Simulation summary

We ran rev-vdW-DF2 on the band of the up-and-down vibration of H bonded to three Mo (mixed with the in-plane vibration of H bonded to three Mo; one mode per cell) at the reacting site after the step aniline → NHPh* + H* (aniline dissociates at a bond to H) on bare Mo(110) (1.1 nm² cell) (remark: such values missed their lab check in r2SCAN+rVV10; the product may have lower forms) and found that its harmonic vibrational frequency is 1134 cm-1.
We ran r2SCAN+rVV10 on a loss peak (mostly the O-H stretch of hydrogen-bonded OH bonded to Si) in the infrared difference spectrum (after less before, reacting groups only, field normal to the surface, 20 cm-1 line width) of the step O-Hf(OMe)3* → O-HfH(OMe)2* + H2C=O (earlier: Hf(OMe)4 monomer binds at O-H and loses OMe as MeOH) on α-cristobalite SiO2(101) with 4.9 single silanols per nm² (1.6 nm² cell) (remark: such values missed their lab check in r2SCAN+rVV10; the product may have lower forms) and found that its harmonic vibrational frequency is 3384 cm-1.
We ran rev-vdW-DF2 on the band of the antisymmetric Si-C stretch of CH3 bonded to Si (mixed with the rock of CH3 bonded to Si; 2 modes per cell) at the reacting site after the step N-H* + SiMe3(NMe2) → N-SiMe3* + HNMe2 on GaN(10-10) slab with a single H adsorbed on every top-layer N and a single NH2 on every top-layer Ga (1.0 nm² per periodic cell) (remark: the product may have lower forms) and found that its intensity-weighted band centre (harmonic) is 668 cm-1.
We ran PBEsol on the band of the in-plane vibration of H bonded to three Rh (the lower in wavenumber of 2 such; one mode per cell) at the reacting site before the step SiH3* → SiH2* + H* (earlier: SiH4 dissociates at its bond to H) on bare Rh(111) (1.0 nm² cell) (remark: such values missed their lab check in r2SCAN+rVV10; two H had left the Si atom beforehand, which the equation doesn't show) and found that its harmonic vibrational frequency is 687 cm-1.
We ran PBEsol at r2SCAN's lattice on P on Si's site next to a vacancy of O in HfSiO4 (I41/amd) (charge -3, C1 symmetry, local vibrational mode: the only one, mainly a stretch of O-P, in a phonon gap) (remark: its lab check passed, but had no case like this; may lie within the host's longitudinal optical band) and found that its harmonic frequency is 691 cm-1.
When the band of the antisymmetric C-H stretch of CH3 bonded to C (4 modes per cell) at the reacting site before the step O-H* + O-SiH2(NEt2)* → (O)2SiH2* + HNEt2 (earlier: SiH2(NEt2)2 binds at O-H and loses NEt2 as HNEt2) on a-InGaZnO4 with 6.9 surface OH sites per nm² (1.2 nm² per periodic cell) is calculated with r2SCAN+rVV10 (remark: such values missed their lab check in r2SCAN+rVV10; one small patch, and a learned potential made the glass), the intensity-weighted band centre (harmonic) is 3096 cm-1, the anharmonic wavenumber estimated from a Morse potential is 2968 cm-1 and the harmonic wavenumber ν̃ of the deuterated analogue (D instead of H) is 2293 cm-1.
We ran r2SCAN on Si on Sn's site in rutile SnO2 (P42/mnm) (charge 0, D2h symmetry, local vibrational mode: the highest of 3, mostly of atoms other than the defect's Si, in a phonon gap) (remark: its lab check passed, but had no case like this) and found that its harmonic frequency is 433 cm-1.
When the aluminum–nitrogen complex (Al_Si–N_O) in zircon (ZrSiO4) (charge +3, C1 symmetry, local vibrational mode: the only one, mainly a stretch of O-N) is calculated with RPBE at r2SCAN's lattice (remark: its lab check passed, but had no case like this), the harmonic frequency is 1755 cm-1.